{"compound": "InBNP", "space_group": "P3m1, No. 156", "method": "PET-OMat-S (machine-learned potential)", "remark": "doubtful: it includes the strain energy of another functional's geometry", "E_f [eV atom⁻¹]": 0.2}
{"compound": "CoTe2", "space_group": "P-3m1", "method": "SevenNet-l3i5 (machine-learned potential)", "remark": "doubtful: it includes the strain energy of another functional's geometry", "E_f [eV atom⁻¹]": -0.2, "measured": "CoTe2 (Pnnm): formation enthalpy -19.5 kcal/mol (measured at 603-723 K, corrected to 298 K with estimated heat capacity change, emf cell)"}
{"compound": "HfZr3S8", "space_group": "Amm2", "method": "GGA-PBE", "remark": "doubtful: it includes the strain energy of another functional's geometry", "E_f [eV atom⁻¹]": -1.3}
{"compound": "NaAgBr2", "space_group": "P3m1", "method": "r²SCAN", "E_f [eV atom⁻¹]": -1.2}